Relaxed structures from a DFT study of a Si vacancy near the interface of Si2N2O on Si(001)

They can include metastable forms and reference structures, such as a clean host or a free molecule. Learned potentials proposed many of the starting structures, and made any amorphous part.

A periodic cell (H8N50O25Si160, charge +1, net moment 1 μB), relaxed in r2SCAN:
243
Lattice="11.5491 0 0 0 11.5491 0 -0.0578 0.2343 28.0609" pbc="T T T"
O 7.356 7.494 0.109
N 11.284 0.276 0.203
N 3.459 3.4 0.402
Si 9.471 3.931 0.725
Si 6.516 11.5 0.677
Si 5.072 3.733 0.934
Si 5.892 7.647 0.863
Si 1.366 7.834 0.905
Si 9.677 0.137 1.02
Si 1.286 0.438 1.006
Si 10.483 7.834 1.005
Si 2.035 4.096 1.164
Si 5.737 1.81 2.088
Si 9.636 5.886 2.089
Si 5.957 9.656 2.099
Si 1.884 9.88 2.057
Si 5.605 5.728 2.185
Si 9.5 2.114 2.309
Si 9.744 9.696 2.258
Si 1.936 6.051 2.38
Si 1.494 2.269 2.581
Si 7.662 5.804 3.439
Si 3.897 9.789 3.372
Si 3.731 1.938 3.482
Si 7.552 1.958 3.562
Si 11.499 5.835 3.602
Si 7.778 9.606 3.568
Si 0.083 9.828 3.611
Si 3.85 5.968 3.684
Si 11.152 2.339 4.046
Si 3.911 3.902 4.829
Si 7.734 3.895 4.844
Si 3.82 0.066 4.884
Si 7.703 7.687 4.902
Si -0.001 7.817 4.9
Si 3.893 7.927 4.909
Si 7.69 11.564 4.904
Si 11.477 0.17 5.012
Si 9.824 3.671 5.97
Si 1.944 7.819 6.241
Si 5.755 11.6 6.245
Si 1.911 0.063 6.271
Si 5.831 3.927 6.25
Si 9.637 7.694 6.265
Si 5.795 7.803 6.287
Si 9.57 11.518 6.335
Si 2.192 3.903 6.392
Si 9.743 5.651 7.453
Si 9.62 1.947 7.591
Si 1.914 1.967 7.641
Si 5.788 1.997 7.592
Si 5.787 5.833 7.609
Si 1.949 5.869 7.589
Si 9.589 9.601 7.676
Si 1.906 9.703 7.651
Si 5.779 9.716 7.656
Si 7.778 5.739 8.889
Si 0.028 5.755 8.941
Si 3.883 2.026 8.981
Si 7.703 1.994 8.97
Si 11.528 1.978 8.983
Si 3.879 5.792 8.99
Si -0.01 9.665 9.008
Si 3.844 9.707 9.002
Si 7.679 9.687 9.038
Si 3.848 0.112 10.35
Si 0.016 7.686 10.289
Si 3.84 7.742 10.306
Si 7.711 7.686 10.27
Si -0.002 11.618 10.35
Si 7.698 0.099 10.372
Si 0.015 3.875 10.381
Si 3.829 3.896 10.406
Si 7.698 3.881 10.37
Si 5.775 7.668 11.641
Si 9.636 7.701 11.613
Si 1.927 0.148 11.71
Si 5.76 0.119 11.738
Si 9.632 3.877 11.747
Si 1.93 7.726 11.668
Si 9.634 11.641 11.717
Si 1.908 3.881 11.806
Si 5.767 3.866 11.761
Si 5.727 9.641 12.927
Si 9.642 9.633 12.925
Si 1.919 9.717 12.929
Si 9.59 5.842 13.046
Si 5.765 5.795 13.096
Si 1.935 5.854 13.106
Si 5.742 1.995 13.232
Si 9.672 1.969 13.168
Si 1.903 1.98 13.253
Si 7.685 9.524 14.184
Si 3.8 9.672 14.3
Si 0.015 9.811 14.267
Si 11.505 5.981 14.383
Si 7.748 1.928 14.519
Si 3.867 5.788 14.496
Si 7.692 5.761 14.459
Si -0.019 2.033 14.685
Si 3.808 1.974 14.692
Si 7.666 11.351 15.578
Si 7.605 7.737 15.723
Si 3.787 7.793 15.706
Si -0.015 7.989 15.662
Si 0.008 4.184 15.847
Si 7.827 3.878 15.903
Si 3.813 11.421 15.882
Si 11.446 11.484 15.93
Si 3.815 3.994 16.079
Si 9.56 8.215 16.906
Si 5.856 10.683 16.89
Si 1.862 7.866 17.079
Si 5.656 8.167 17.057
Si 5.9 3.665 17.229
Si 1.837 11.104 17.247
Si 9.371 11.112 17.164
Si 9.743 4.414 17.321
Si 1.803 4.646 17.328
O 9.286 0.998 18.001
N 1.693 6.307 18.029
N 1.914 9.446 17.974
N 9.102 9.584 18.047
N 6.087 2.19 18.261
H 10.084 3.339 18.277
O 5.321 7.262 18.426
O 1.493 3.512 18.492
Si 9.771 6.58 18.47
N 1.945 0.668 18.584
N 6.304 4.69 18.627
Si 6.159 0.493 18.725
N 8.261 7.155 19.094
Si 1.728 2.21 19.42
Si 5.501 5.977 19.428
Si 8.852 1.455 19.487
Si 6.641 3.259 19.509
Si 8.297 8.851 19.483
N 11.021 7.049 19.648
N 4.857 11.211 19.598
Si 3.318 0.349 19.707
Si 1.117 6.56 19.687
Si 1.654 9.46 19.681
N 7.498 0.477 19.877
H 7.913 6.674 19.919
O 6.813 9.389 19.93
N 3.371 2.056 19.966
N 8.244 3.016 19.966
N 4.107 5.139 20.008
O 0.073 9.659 20.013
N 2.104 7.918 20.343
O 10.125 1.166 20.449
N 2.507 10.643 20.602
Si 4.114 3.414 20.673
Si 10.845 8.412 20.723
O 5.708 3.115 20.849
N 1.337 5.316 20.788
O 6.269 6.479 20.835
Si 5.509 10.015 20.751
N 0.807 2.489 20.942
N 9.225 8.799 20.948
Si 2.996 5.476 21.255
N 4.724 8.594 21.434
Si 7.485 0.346 21.597
Si 10.845 2.066 21.598
Si 8.433 3.274 21.682
O 10.046 3.497 21.789
Si 1.335 3.906 21.792
Si 3.072 8.138 21.814
N 3.053 3.881 21.888
N 6.015 11.148 21.992
H 7.696 4.453 22.117
Si 5.904 7.457 22.111
O -0.025 8.221 22.191
Si 2.41 10.795 22.277
N 8.703 10.989 22.35
N 8.029 1.783 22.492
N 3.042 6.59 22.528
Si 8.678 9.306 22.49
O 3.598 0.212 22.7
N 7.16 8.49 22.749
O 1.064 11.428 22.861
N 2.595 9.278 22.988
Si 5.114 0.338 23.221
N 10.743 1.429 23.228
Si 9.124 0.73 23.419
N 5.157 2.048 23.421
H 6.032 2.552 23.444
N 0.798 4.275 23.448
N 5.369 6.397 23.475
H 6.761 8.85 23.618
Si 11.094 8.098 23.751
Si 0.799 1.087 23.913
O 7.933 6.074 23.871
N 10.524 6.52 23.935
N 9.727 9.146 23.93
N 2.185 2.129 23.986
Si 3.762 5.981 24.003
Si 3.857 2.612 24.335
Si 11.306 5.123 24.43
N 3.483 4.321 24.462
Si 6.514 5.979 24.621
Si 2.2 9.383 24.644
Si 1.875 3.686 24.68
Si 9.2 5.966 24.824
N 5.366 11.365 24.821
N 0.875 8.249 24.851
N 8.502 11.584 24.919
N 9.859 4.375 25.023
H 1.808 10.725 24.96
H 5.186 10.417 25.124
O 6.532 4.478 25.235
Si 9.194 10.055 25.295
N 3.192 6.793 25.424
O 0.554 0.728 25.484
O 3.465 9.306 25.735
O 6.424 7.121 25.789
N 0.634 5.576 25.894
Si 1.495 7.015 25.884
N 4.084 2.075 26.02
Si 5.384 0.975 26.084
O 8.062 9.213 26.122
N 6.829 1.963 26.163
O 8.913 6.709 26.244
N 9.77 1.762 26.332
O 10.388 10.516 26.316
Si 8.235 1.003 26.379
N 1.609 3.279 26.356
Si 9.738 3.457 26.451
Si 10.954 0.503 26.567
Si 6.847 3.633 26.608
Si 7.692 7.722 26.607
Si 3.548 7.957 26.652
Si 2.908 2.489 27.191
Si 0.763 4.461 27.268
N 8.342 3.903 27.376
N 1.981 7.714 27.399
O 5.437 11.632 27.458
O 5.743 4.239 27.583
N 10.762 3.996 27.708
O 4.707 8.027 27.743
H 10.008 8.192 27.656
N 8.124 0.339 28.04
O 2.346 1.14 27.952

A periodic cell (H8N50O25Si160, charge +2), relaxed in r2SCAN:
243
Lattice="11.5491 0 0 0 11.5491 0 -0.0578 0.2343 28.0609" pbc="T T T"
O 7.355 7.477 0.111
N 11.282 0.263 0.2
N 3.458 3.379 0.393
Si 9.457 3.908 0.704
Si 6.513 11.488 0.671
Si 5.07 3.715 0.927
Si 5.891 7.635 0.861
Si 1.373 7.822 0.913
Si 9.675 0.129 1.007
Si 1.285 0.423 0.992
Si 10.487 7.818 1.044
Si 2.036 4.074 1.144
Si 5.736 1.799 2.085
Si 9.572 5.853 2.089
Si 5.957 9.647 2.094
Si 1.893 9.869 2.068
Si 5.592 5.715 2.179
Si 9.491 2.107 2.302
Si 9.736 9.694 2.263
Si 1.978 6.015 2.38
Si 1.512 2.25 2.567
Si 3.906 9.782 3.378
Si 3.74 1.927 3.485
Si 7.626 5.799 3.459
Si 11.481 5.924 3.503
Si 7.547 1.954 3.562
Si 7.77 9.605 3.572
Si 0.081 9.829 3.603
Si 3.867 5.954 3.71
Si 11.163 2.347 4.004
Si 3.916 3.885 4.842
Si 3.829 0.06 4.889
Si 7.72 3.887 4.851
Si 7.693 7.689 4.908
Si -0.006 7.82 4.936
Si 3.897 7.924 4.915
Si 7.69 11.564 4.905
Si 11.491 0.171 5.024
Si 9.807 3.71 5.976
Si 1.924 0.064 6.279
Si 5.828 3.921 6.271
Si 9.619 7.703 6.278
Si 1.955 7.812 6.253
Si 5.792 7.804 6.301
Si 9.572 11.536 6.33
Si 5.76 11.597 6.254
Si 2.196 3.896 6.402
Si 9.736 5.672 7.48
Si 5.795 1.99 7.605
Si 9.642 1.958 7.595
Si 5.786 5.832 7.619
Si 1.951 5.861 7.601
Si 1.928 1.964 7.655
Si 9.595 9.617 7.683
Si 1.907 9.7 7.658
Si 5.781 9.717 7.666
Si 7.771 5.744 8.907
Si -0.008 1.981 8.993
Si 3.893 2.021 8.998
Si 7.715 2.003 8.972
Si 0.032 5.756 8.954
Si 3.881 5.789 9.002
Si -0.007 9.666 9.016
Si 3.846 9.706 9.01
Si 7.683 9.695 9.043
Si 0.018 7.687 10.299
Si 3.84 7.742 10.315
Si 7.715 7.694 10.281
Si 3.852 0.107 10.362
Si 7.709 0.103 10.377
Si 0.019 3.875 10.393
Si 3.833 3.893 10.417
Si 7.701 3.882 10.382
Si 0.002 11.617 10.358
Si 5.778 7.669 11.648
Si 9.639 7.701 11.623
Si 1.93 0.149 11.719
Si 5.767 0.122 11.743
Si 1.932 7.726 11.676
Si 9.64 11.642 11.725
Si 1.911 3.88 11.815
Si 5.771 3.864 11.771
Si 9.635 3.876 11.756
Si 5.731 9.642 12.933
Si 9.646 9.633 12.933
Si 1.92 9.716 12.935
Si 5.769 5.795 13.101
Si 9.592 5.84 13.054
Si 1.937 5.853 13.113
Si 5.744 1.993 13.24
Si 9.675 1.968 13.176
Si 1.905 1.978 13.26
Si 7.69 9.519 14.191
Si 3.802 9.672 14.304
Si 0.018 9.81 14.274
Si 11.508 5.979 14.388
Si 7.75 1.925 14.525
Si 3.87 5.785 14.5
Si 7.695 5.757 14.465
Si -0.017 2.031 14.692
Si 3.81 1.972 14.698
Si 7.666 11.349 15.582
Si 7.605 7.731 15.728
Si 3.789 7.79 15.707
Si -0.015 7.985 15.666
Si 7.828 3.874 15.908
Si 0.01 4.181 15.851
Si 3.813 11.418 15.886
Si 11.446 11.483 15.934
Si 3.818 3.991 16.082
Si 9.561 8.212 16.91
Si 5.855 10.677 16.892
Si 1.864 7.86 17.082
Si 5.655 8.162 17.061
Si 5.901 3.66 17.233
Si 9.372 11.108 17.169
Si 9.744 4.41 17.324
Si 1.806 4.641 17.331
Si 1.837 11.097 17.251
O 9.286 0.995 18.001
N 1.696 6.302 18.03
N 1.913 9.439 17.975
N 9.103 9.579 18.048
N 6.088 2.185 18.262
H 10.087 3.334 18.278
O 5.32 7.256 18.427
O 1.495 3.504 18.491
Si 9.772 6.573 18.473
N 1.944 0.66 18.587
N 6.305 4.685 18.629
Si 6.159 0.488 18.726
N 8.26 7.149 19.09
Si 1.728 2.202 19.419
Si 5.5 5.971 19.43
Si 8.852 1.45 19.489
Si 6.642 3.254 19.512
Si 8.297 8.843 19.484
N 11.021 7.043 19.649
N 4.857 11.203 19.595
Si 3.319 0.342 19.708
Si 1.117 6.554 19.688
Si 1.654 9.453 19.683
N 7.499 0.47 19.877
H 7.911 6.666 19.914
O 6.811 9.381 19.927
N 3.371 2.049 19.966
N 8.245 3.01 19.968
N 4.107 5.133 20.01
O 0.073 9.653 20.014
N 2.103 7.911 20.344
O 10.124 1.157 20.45
N 2.509 10.634 20.603
Si 4.115 3.407 20.674
Si 10.845 8.405 20.723
Si 5.508 10.005 20.748
N 1.337 5.308 20.786
O 6.27 6.472 20.836
N 0.807 2.48 20.941
O 5.708 3.108 20.851
N 9.224 8.788 20.95
Si 2.995 5.468 21.256
N 4.721 8.585 21.435
Si 7.484 0.337 21.596
Si 10.845 2.057 21.597
Si 8.434 3.266 21.685
O 10.047 3.488 21.792
Si 1.333 3.898 21.787
Si 3.07 8.129 21.815
N 3.052 3.872 21.889
N 6.014 11.137 21.989
H 7.696 4.443 22.123
Si 5.902 7.45 22.111
O -0.024 8.215 22.192
Si 2.41 10.785 22.277
N 8.701 10.978 22.35
N 8.029 1.773 22.494
N 3.036 6.581 22.531
Si 8.675 9.295 22.49
O 3.596 0.202 22.705
N 7.155 8.484 22.75
O 1.062 11.414 22.861
N 2.595 9.268 22.992
Si 5.114 0.325 23.217
N 10.743 1.419 23.229
Si 9.124 0.719 23.415
N 5.159 2.034 23.42
H 6.032 2.543 23.429
N 0.797 4.266 23.446
N 5.363 6.39 23.475
H 6.744 8.868 23.603
Si 11.092 8.089 23.75
Si 0.797 1.075 23.908
O 7.928 6.068 23.873
N 10.521 6.511 23.934
N 9.724 9.134 23.932
N 2.183 2.116 23.984
Si 3.758 5.971 24.002
Si 3.856 2.601 24.325
Si 11.303 5.113 24.422
N 3.481 4.31 24.463
Si 6.508 5.97 24.618
Si 2.196 9.375 24.645
Si 1.874 3.673 24.672
Si 9.197 5.959 24.821
N 5.368 11.348 24.818
N 0.872 8.24 24.855
N 8.504 11.57 24.92
N 9.856 4.364 25.017
H 1.807 10.716 24.963
H 5.181 10.401 25.121
O 6.525 4.466 25.23
Si 9.192 10.04 25.296
N 3.186 6.776 25.432
O 0.553 0.715 25.482
O 3.454 9.293 25.747
O 6.417 7.107 25.793
N 0.624 5.567 25.894
Si 1.488 7.003 25.883
N 4.083 2.06 26.012
Si 5.381 0.959 26.076
O 8.064 9.201 26.133
N 6.825 1.948 26.161
O 8.91 6.697 26.245
N 9.768 1.75 26.334
O 10.385 10.499 26.324
Si 8.232 0.99 26.371
N 1.603 3.266 26.351
Si 9.735 3.444 26.438
Si 10.951 0.488 26.559
Si 6.839 3.619 26.597
Si 7.687 7.708 26.605
Si 3.545 7.942 26.654
Si 2.905 2.47 27.177
Si 0.756 4.449 27.255
N 8.337 3.888 27.364
N 1.972 7.695 27.41
O 5.432 11.621 27.457
O 5.745 4.229 27.583
N 10.757 3.984 27.705
H 10.018 8.068 27.687
O 4.698 8.014 27.751
O 2.345 1.12 27.943
N 8.122 0.327 28.039

A periodic cell (H8N50O25Si160, charge -1, net moment 1 μB), relaxed in r2SCAN:
243
Lattice="11.5491 0 0 0 11.5491 0 -0.0578 0.2343 28.0609" pbc="T T T"
H 10.054 7.182 0.012
O 7.369 7.503 0.105
N 11.327 0.193 0.174
N 3.496 3.345 0.393
Si 6.537 11.462 0.672
Si 9.508 3.816 0.8
Si 1.384 0.316 0.901
Si 5.104 3.701 0.932
Si 5.908 7.626 0.878
Si 1.431 7.701 1.006
Si 9.7 11.501 0.975
Si 2.081 4.072 1.206
Si 10.604 7.457 1.361
Si 1.906 9.802 2.049
Si 5.805 1.796 2.095
Si 5.973 9.636 2.108
Si 9.506 1.91 2.234
Si 5.66 5.696 2.182
Si 9.786 9.52 2.248
Si 1.638 2.089 2.398
Si 9.881 5.468 2.547
Si 1.949 5.995 2.529
Si 3.911 9.767 3.378
Si 3.784 1.932 3.466
Si 7.699 5.737 3.487
Si 7.607 1.955 3.586
Si 7.809 9.58 3.565
Si 0.111 9.751 3.628
Si 11.313 2.097 3.714
Si 3.92 5.944 3.688
Si 11.226 4.279 4.564
Si 3.79 3.906 4.845
Si 0.146 7.665 4.774
Si 3.825 0.065 4.87
Si 7.582 3.891 4.925
Si 7.745 7.667 4.909
Si 3.924 7.912 4.918
Si 7.696 11.553 4.9
Si 11.506 0.12 4.978
Si 1.726 4.061 6.012
Si 5.753 0.062 6.242
Si 9.543 3.987 6.207
Si 9.735 7.737 6.194
Si 1.957 7.859 6.242
Si 1.912 0.127 6.263
Si 9.587 0.058 6.307
Si 5.667 3.921 6.262
Si 5.824 7.81 6.29
Si 1.842 2.138 7.492
Si 1.92 5.87 7.527
Si 5.736 2.008 7.604
Si 9.597 2.046 7.579
Si 5.732 5.848 7.618
Si 9.599 5.858 7.619
Si 9.613 9.662 7.62
Si 1.921 9.757 7.632
Si 5.781 9.732 7.652
Si 11.523 2.042 8.935
Si 3.773 2.084 8.907
Si 0.011 5.826 8.931
Si 7.67 2.047 8.956
Si 3.797 5.835 8.959
Si 7.667 5.853 8.981
Si -0.005 9.715 8.984
Si 3.839 9.75 8.999
Si 7.696 9.737 9.011
Si -0.014 0.13 10.313
Si 3.81 0.183 10.308
Si 0.004 7.743 10.285
Si 3.811 7.774 10.291
Si 7.651 7.784 10.322
Si 7.682 0.151 10.352
Si -0.006 3.93 10.357
Si 3.806 3.933 10.375
Si 7.669 3.929 10.377
Si 9.616 7.753 11.609
Si 9.623 0.138 11.691
Si 1.906 0.19 11.692
Si 5.724 0.176 11.706
Si 9.617 3.92 11.734
Si 5.716 7.747 11.665
Si 1.912 7.781 11.667
Si 1.889 3.924 11.784
Si 5.731 3.908 11.75
Si 5.688 9.714 12.933
Si 9.626 9.685 12.918
Si 1.901 9.768 12.928
Si 9.577 5.884 13.036
Si 5.744 5.841 13.084
Si 1.919 5.895 13.093
Si 1.888 2.022 13.235
Si 5.723 2.038 13.22
Si 9.66 2.008 13.154
Si 7.659 9.578 14.169
Si 3.774 9.726 14.311
Si -0.002 9.849 14.263
Si 7.674 5.802 14.445
Si 11.493 6.015 14.375
Si 7.734 1.965 14.504
Si 3.851 5.825 14.489
Si 3.791 2.01 14.683
Si -0.03 2.063 14.674
Si 7.656 11.392 15.577
Si 3.775 7.83 15.701
Si 7.595 7.78 15.706
Si -0.022 8.021 15.656
Si 0.004 4.213 15.838
Si 7.816 3.915 15.887
Si 3.795 11.465 15.894
Si 11.439 11.516 15.931
Si 3.809 4.026 16.071
Si 9.552 8.244 16.896
Si 5.845 10.716 16.886
Si 5.648 8.197 17.05
Si 1.854 7.889 17.076
Si 5.897 3.692 17.221
Si 9.363 11.141 17.156
Si 9.736 4.443 17.306
Si 1.801 4.664 17.32
Si 1.827 11.129 17.255
O 9.282 1.028 17.997
N 1.693 6.325 18.028
N 1.907 9.467 17.982
N 9.098 9.612 18.047
N 6.086 2.214 18.26
H 10.068 3.373 18.27
O 5.32 7.285 18.423
O 1.496 3.527 18.489
Si 9.771 6.604 18.454
N 1.933 0.681 18.606
N 6.305 4.714 18.623
Si 6.155 0.514 18.723
N 8.262 7.174 19.087
Si 1.729 2.229 19.423
Si 5.5 5.999 19.423
Si 8.851 1.478 19.483
Si 6.642 3.284 19.503
Si 8.301 8.869 19.477
N 11.023 7.061 19.64
N 4.858 11.23 19.607
Si 3.316 0.361 19.717
Si 1.12 6.57 19.686
Si 1.659 9.471 19.688
N 7.499 0.496 19.874
H 7.919 6.692 19.913
O 6.817 9.403 19.936
N 3.374 2.072 19.968
N 8.242 3.036 19.966
N 4.107 5.157 20.005
O 0.08 9.668 20.033
N 2.11 7.927 20.346
O 10.129 1.191 20.439
N 2.518 10.646 20.613
Si 4.119 3.431 20.671
Si 10.848 8.412 20.725
O 5.712 3.138 20.844
N 1.34 5.33 20.794
O 6.268 6.495 20.832
Si 5.513 10.028 20.755
N 0.811 2.51 20.943
N 9.229 8.803 20.942
Si 3 5.491 21.255
N 4.728 8.607 21.442
Si 7.495 0.353 21.592
Si 10.848 2.086 21.593
Si 8.431 3.282 21.684
O 10.043 3.514 21.786
Si 1.342 3.918 21.805
Si 3.076 8.146 21.821
N 3.06 3.896 21.887
N 6.027 11.156 21.993
H 7.69 4.455 22.125
Si 5.908 7.463 22.118
O -0.023 8.2 22.191
Si 2.419 10.794 22.291
N 8.717 10.993 22.334
N 8.039 1.786 22.488
N 3.056 6.599 22.53
Si 8.687 9.309 22.484
O 3.611 0.204 22.712
N 7.171 8.488 22.751
O 1.074 11.444 22.851
N 2.592 9.275 23.003
Si 5.128 0.345 23.225
N 10.751 1.44 23.214
Si 9.138 0.731 23.412
N 5.161 2.057 23.395
H 6.043 2.549 23.456
N 0.805 4.271 23.454
N 5.382 6.395 23.478
H 6.808 8.799 23.654
Si 11.099 8.077 23.756
Si 0.81 1.104 23.903
O 7.946 6.069 23.869
N 10.532 6.5 23.942
N 9.735 9.135 23.913
N 2.195 2.143 23.983
Si 3.771 5.991 24.013
Si 3.869 2.622 24.328
Si 11.313 5.106 24.447
N 3.491 4.332 24.46
Si 6.529 5.967 24.625
Si 1.884 3.698 24.708
Si 2.189 9.367 24.666
Si 9.208 5.953 24.832
N 5.391 11.369 24.818
N 0.874 8.222 24.863
N 8.523 11.579 24.901
N 9.866 4.364 25.044
H 1.774 10.706 24.955
H 5.22 10.419 25.121
O 6.571 4.467 25.239
Si 9.205 10.045 25.28
N 3.2 6.804 25.425
O 0.554 0.727 25.459
O 6.439 7.114 25.785
O 3.434 9.307 25.776
N 0.668 5.533 25.893
Si 1.502 6.989 25.908
N 4.123 2.088 25.992
Si 5.407 0.977 26.089
O 8.075 9.204 26.104
N 6.858 1.951 26.163
O 8.929 6.722 26.235
N 9.787 1.746 26.338
O 10.411 10.491 26.282
Si 8.255 0.978 26.381
N 1.632 3.259 26.373
Si 9.755 3.446 26.482
Si 10.972 0.483 26.557
Si 6.88 3.621 26.624
Si 7.701 7.721 26.611
Si 3.539 7.947 26.687
Si 2.939 2.448 27.182
Si 0.795 4.437 27.31
N 8.365 3.884 27.407
N 1.981 7.654 27.434
O 5.436 11.636 27.459
O 5.757 4.232 27.569
N 10.784 3.982 27.731
O 4.723 8.018 27.746
O 2.404 1.014 27.794
N 8.136 0.235 27.987

A periodic cell (H8N50O25Si160, charge -3, net moment 1 μB), relaxed in r2SCAN:
243
Lattice="11.5491 0 0 0 11.5491 0 -0.0578 0.2343 28.0609" pbc="T T T"
O 7.342 7.478 0.109
N 11.333 0.182 0.176
N 3.522 3.269 0.348
Si 6.535 11.468 0.689
Si 9.464 3.873 0.774
Si 1.399 0.231 0.905
Si 5.105 3.684 0.915
Si 5.882 7.622 0.893
Si 9.704 11.552 1.004
Si 1.364 7.562 1.088
Si 2.117 3.97 1.182
Si 10.518 7.535 1.296
Si 5.83 1.806 2.105
Si 5.962 9.639 2.117
Si 1.883 9.71 2.066
Si 9.548 1.989 2.229
Si 5.567 5.7 2.184
Si 9.779 9.578 2.271
Si 1.663 2.01 2.391
Si 9.76 5.558 2.428
Si 1.764 5.735 2.635
Si 7.63 5.781 3.448
Si 3.893 9.748 3.386
Si 3.807 1.931 3.477
Si 7.645 1.999 3.579
Si 7.799 9.614 3.575
Si 11.362 2.252 3.716
Si 3.814 5.902 3.682
Si 0.095 9.772 3.663
Si 11.474 4.595 4.311
Si 0.022 7.677 4.819
Si 7.714 0.047 4.897
Si 3.835 0.059 4.871
Si 11.526 0.214 4.943
Si 3.845 3.891 4.884
Si 7.663 3.944 4.908
Si 7.71 7.695 4.908
Si 3.862 7.886 4.908
Si 1.774 4.051 6.02
Si 9.718 4.103 6.054
Si 5.769 0.081 6.237
Si 9.676 7.817 6.242
Si 1.894 7.866 6.238
Si 9.615 0.124 6.293
Si 1.917 0.152 6.261
Si 5.747 3.935 6.253
Si 5.781 7.817 6.273
Si 1.891 2.157 7.504
Si 9.652 2.157 7.497
Si 1.943 5.874 7.522
Si 5.772 2.027 7.601
Si 5.746 5.862 7.614
Si 9.614 5.883 7.59
Si 5.774 9.744 7.638
Si 9.596 9.737 7.63
Si 1.915 9.771 7.619
Si -0.005 2.074 8.913
Si 3.811 2.093 8.914
Si 7.728 2.086 8.918
Si 0.022 5.853 8.913
Si 3.81 5.859 8.959
Si 7.688 5.871 8.964
Si -0.007 9.747 8.979
Si 3.836 9.772 8.991
Si 7.685 9.774 9.01
Si -0.006 0.163 10.302
Si 3.833 0.196 10.313
Si 7.697 0.19 10.339
Si 0.008 3.957 10.343
Si 0.015 7.767 10.276
Si 3.828 7.797 10.289
Si 7.668 7.805 10.308
Si 3.823 3.951 10.371
Si 7.683 3.951 10.365
Si 9.629 7.769 11.604
Si 1.917 0.213 11.682
Si 5.747 0.195 11.701
Si 9.633 0.154 11.682
Si 5.747 3.921 11.74
Si 9.63 3.934 11.721
Si 1.923 7.8 11.661
Si 5.734 7.767 11.659
Si 1.901 3.94 11.771
Si 5.709 9.731 12.932
Si 9.636 9.701 12.914
Si 1.912 9.788 12.921
Si 9.591 5.895 13.03
Si 9.669 2.022 13.144
Si 1.935 5.907 13.084
Si 5.756 5.855 13.075
Si 1.898 2.039 13.229
Si 5.732 2.052 13.214
Si 7.672 9.586 14.178
Si 3.788 9.736 14.309
Si 0.009 9.853 14.261
Si 7.686 5.811 14.442
Si 11.509 6.015 14.372
Si 7.742 1.975 14.501
Si 3.864 5.835 14.489
Si 3.8 2.019 14.687
Si -0.022 2.066 14.673
Si 7.663 11.408 15.579
Si 3.787 7.839 15.701
Si 7.603 7.785 15.707
Si -0.014 8.021 15.653
Si 0.016 4.207 15.834
Si 7.824 3.921 15.883
Si 3.8 11.475 15.895
Si 11.447 11.516 15.932
Si 3.818 4.034 16.068
Si 9.561 8.244 16.894
Si 5.849 10.71 16.875
Si 1.861 7.884 17.072
Si 5.656 8.199 17.051
Si 5.902 3.681 17.21
Si 9.368 11.138 17.151
Si 9.743 4.45 17.294
Si 1.812 4.662 17.311
Si 1.833 11.12 17.252
O 9.289 1.021 18.006
N 1.696 6.321 18.035
N 1.911 9.459 17.993
N 9.098 9.612 18.055
N 6.086 2.201 18.264
H 10.06 3.385 18.272
O 5.321 7.272 18.424
O 1.516 3.519 18.487
Si 9.778 6.603 18.451
N 1.932 0.663 18.618
N 6.308 4.7 18.627
Si 6.152 0.498 18.717
N 8.266 7.169 19.09
Si 1.734 2.217 19.416
Si 5.502 5.987 19.42
Si 8.847 1.462 19.487
Si 6.64 3.27 19.501
Si 8.303 8.864 19.477
N 4.854 11.215 19.608
Si 3.313 0.346 19.726
Si 1.122 6.559 19.686
N 11.025 7.051 19.653
Si 1.661 9.459 19.696
N 7.496 0.48 19.877
H 7.925 6.685 19.915
N 3.375 2.056 19.976
N 8.238 3.019 19.972
N 4.112 5.146 20.013
O 6.817 9.387 19.956
O 0.085 9.658 20.056
O 10.12 1.173 20.449
N 2.109 7.915 20.358
N 2.522 10.629 20.631
Si 4.121 3.419 20.673
Si 10.85 8.398 20.737
O 5.714 3.126 20.847
N 1.344 5.314 20.789
O 6.266 6.488 20.834
Si 5.505 10.017 20.757
N 0.805 2.495 20.932
N 9.23 8.793 20.948
Si 2.999 5.477 21.26
N 4.72 8.598 21.455
Si 7.488 0.338 21.595
Si 10.845 2.073 21.594
Si 8.424 3.263 21.688
O 10.036 3.498 21.788
Si 1.345 3.897 21.797
Si 3.066 8.132 21.835
N 3.063 3.881 21.889
N 6.018 11.145 21.993
H 7.686 4.438 22.13
Si 5.902 7.453 22.121
O -0.03 8.178 22.207
Si 2.41 10.771 22.31
N 8.707 10.978 22.342
N 8.03 1.77 22.495
N 3.046 6.582 22.539
Si 8.684 9.293 22.49
O 3.602 11.724 22.746
N 7.171 8.467 22.76
O 1.066 11.438 22.85
N 2.573 9.251 23.028
Si 5.125 0.33 23.231
N 10.741 1.427 23.215
Si 9.13 0.715 23.421
N 5.138 2.043 23.389
N 0.792 4.243 23.426
H 6.015 2.541 23.465
N 5.371 6.387 23.479
H 6.83 8.745 23.681
Si 11.085 8.049 23.77
Si 0.8 1.098 23.905
O 7.935 6.047 23.87
N 10.515 6.474 23.946
N 9.729 9.117 23.921
N 2.17 2.147 23.976
Si 3.761 5.981 24.025
Si 3.836 2.605 24.322
Si 11.296 5.067 24.413
N 3.472 4.323 24.474
Si 6.516 5.949 24.623
Si 1.854 3.712 24.738
Si 2.146 9.331 24.691
Si 9.195 5.919 24.836
N 5.411 11.344 24.815
N 0.852 8.165 24.889
H 1.686 10.659 24.947
N 8.52 11.561 24.911
N 9.856 4.331 25.02
H 5.286 10.385 25.11
O 6.536 4.441 25.21
Si 9.201 10.028 25.292
N 3.2 6.804 25.435
O 0.544 0.701 25.453
N 0.733 5.425 25.827
O 6.435 7.091 25.786
O 3.345 9.301 25.843
Si 1.5 6.924 25.922
N 4.108 2.039 25.967
Si 5.41 0.953 26.084
N 6.852 1.936 26.143
O 8.072 9.173 26.106
O 8.916 6.684 26.24
N 9.79 1.729 26.338
O 10.411 10.47 26.285
Si 8.253 0.97 26.394
N 1.615 3.172 26.378
Si 9.75 3.428 26.472
Si 10.973 0.464 26.567
Si 6.866 3.607 26.6
Si 7.695 7.691 26.626
Si 3.493 7.928 26.734
Si 2.933 2.368 27.174
Si 0.801 4.365 27.317
N 8.351 3.873 27.359
N 1.953 7.539 27.486
O 5.444 11.631 27.461
O 5.764 4.237 27.555
N 10.762 4.009 27.709
O 4.708 8.038 27.746
O 2.414 0.93 27.785
H 10.011 7.696 27.945
N 8.136 0.248 28
